First-principles data

Within HSE06 on r2SCAN geometries, an O atom (bonded to 1 In, 1 Ga and 1 Zn at 1.84 to 2.03 Å) in a-InGaZnO4 obtained at a quenching rate of 270 K ps⁻¹ (undefected host, quenched structure no. 8) (remark: such values missed their lab check; a learned potential made the glass) is found to have a ¹⁷O C_Q of 5.05 MHz.

An O atom (bonded to 3 Ga; 3.10 Å from the defect) at interstitial H (charge -1; as a hydroxyl; nearest metals Ga at 2.4 Å, Ga at 2.4 Å, Ga at 2.8 Å, Ga at 3.2 Å and Ga at 3.4 Å) in amorphous Ga2O3 was studied in r2SCAN meta-GGA (remark: such values missed their lab check; a learned potential made the glass; metals trap two of the electrons, and in HSE06 such forms are almost never as stable as charge +1; includes a lasting rearrangement of the glass), where its ¹⁷O C_Q equals 4.15 MHz and its EFG tensor asymmetry equals 0.33.

An O atom (of a hydroxyl; neighbours Zn at 1.96 Å (which has 4 O), Zn at 2.03 Å (5 O), Zn at 2.04 Å (4 O); H at 1.031 Å; 1.03 Å from the defect) at interstitial H (charge -1; as a hydroxyl; nearest metals Zn at 2.5 Å, Zn at 2.6 Å, Zn at 2.7 Å, In at 2.8 Å and Zn at 3.0 Å) in amorphous In-Zn mixed oxide with a molar In-to-Zn ratio of 1:1 was studied in HSE06 on r2SCAN geometries (remark: such values missed their lab check; a learned potential made the glass; it may ionize in a larger cell; metals trap two of the electrons, and in HSE06 such forms are almost never as stable as charge +1; includes a lasting rearrangement of the glass), where its ¹⁷O C_Q equals -2.93 MHz and its EFG tensor asymmetry equals 0.49.

Within HSE06 on r2SCAN geometries, an O atom (bonded to 1 Ga and 2 Zn; to 3 Zn without the defect; 3.25 Å from the defect) at interstitial H (charge -1; as a hydroxyl; nearest metals Zn at 2.3 Å, Zn at 2.4 Å, Zn at 2.8 Å, Zn at 2.8 Å and In at 2.8 Å) in amorphous indium gallium zinc oxide with an atomic ratio of In:Ga:Zn = 5:1:6 (remark: such values missed their lab check; a learned potential made the glass; it may ionize in a larger cell; metals trap two of the electrons, and in HSE06 such forms are almost never as stable as charge +1; includes a lasting rearrangement of the glass) is found to have a ¹⁷O C_Q of 4.16 MHz.

An O atom (bonded to 2 In and 1 Zn; 2.87 Å from the defect) at interstitial H (charge -1; as H on metal; nearest metals Zn at 1.6 Å, Zn at 1.7 Å, Zn at 2.6 Å, Zn at 2.6 Å and Zn at 2.8 Å) in amorphous In-Zn mixed oxide with a molar In-to-Zn ratio of 1:3 was studied in r2SCAN meta-GGA (remark: such values missed their lab check; a learned potential made the glass; usually not the lowest form at this charge; includes a lasting rearrangement of the glass), where its ¹⁷O C_Q equals 5.40 MHz and its EFG tensor asymmetry equals 0.28.

An O atom (bonded to 2 In and 1 Ga; 2.36 Å from the defect) at interstitial H (charge +1; as a hydroxyl; nearest metals Zn at 2.4 Å, Ga at 2.5 Å, In at 2.7 Å, Zn at 2.8 Å and Ga at 3.1 Å) in amorphous indium gallium zinc oxide with an atomic ratio of In:Ga:Zn = 2:1:1 was studied in r2SCAN meta-GGA (remark: such values missed their lab check; a learned potential made the glass), where its ¹⁷O C_Q equals 5.33 MHz and its EFG tensor asymmetry equals 0.21.

An O atom (bonded to 2 In, 1 Ga and 1 Zn; 3.81 Å from the defect) at interstitial H (charge +1; as a hydroxyl; nearest metals In at 2.4 Å, In at 2.6 Å, In at 2.8 Å, In at 2.9 Å and In at 3.4 Å) in amorphous indium gallium zinc oxide with an atomic ratio of In:Ga:Zn = 3:1:2 was studied in LAK on r2SCAN geometries (remark: such values missed their lab check; a learned potential made the glass), where its ¹⁷O C_Q equals 2.66 MHz.

Within r2SCAN meta-GGA, an O atom (bonded to 2 In and 1 Ga at 1.89 to 2.11 Å) in amorphous In-Ga mixed oxide with a molar In-to-Ga ratio of 3:1 (undefected host, quenched structure no. 4) (remark: such values missed their lab check; a learned potential made the glass) is found to have a ¹⁷O C_Q of 4.84 MHz and an EFG tensor asymmetry of 0.11.